amorphous HfO2 with 6.7 OH per nm², then modified (OH replaced by Cl: 6.7 per nm²), recoil ejection of HfCl from the surface, kick along the outward normal to the group HfCl as a whole with ligands that it shared with its neighbours, which has 3 Hf-O, 3 Hf-Cl and 1 Cl-Hf bonds to the surface and whose Hf lies 3.66 Å below the highest atom, 1.19 nm² cell at 0 K, one trajectory after a recoil of 15.38 eV, the departing fragment being the kicked atoms with any ligands that hung on them, less any that have broken away by r²SCAN molecular dynamics (remark: may be off, as the trajectory didn't conserve energy well; a learned potential made the glass) → restoring force on the departing fragment at 179.74 fs 0.94 eV/Å, restoring force on the departing fragment at 227.74 fs 2.72 eV/Å, restoring force on the departing fragment at 296.69 fs -1.37 eV/Å, restoring force on the departing fragment at 376.18 fs -1.66 eV/Å, restoring force on the departing fragment at 436.18 fs 1.64 eV/Å, restoring force on the departing fragment at 505.14 fs -0.59 eV/Å
Si(111), with one H on each top Si atom, then modified (H replaced by Br: 5.2 per nm²), recoil ejection of SiBr from the surface, kick along the outward normal to the group SiBr as a whole, which has 3 Si-Si bonds to the surface and whose Si lies 2.23 Å below the highest atom, 1.15 nm² cell at 0 K, one trajectory after a recoil of 16.42 eV, the departing fragment being the kicked atoms with any ligands that hung on them, less any that have broken away by r²SCAN molecular dynamics → restoring force on the departing fragment at 82.49 fs 1.61 eV/Å, restoring force on the departing fragment at 95.69 fs 1.02 eV/Å